Calculated properties

rev-vdW-DF2 gives the reaction MoOF* → MoF* + O* on Mo(110) precovered with 7.1 N per nm² (1.12 nm² cell) (remark: the barrier may be too high, as the path starts above the reactants' lowest state; the saddle has no imaginary mode on a rigid slab) a length of the breaking Mo-O bond in the transition state of 2.59 Å, a net Bader charge on the adsorbate in the activated complex of -0.15 e and a ZPE correction to the forward barrier of 0.00 eV.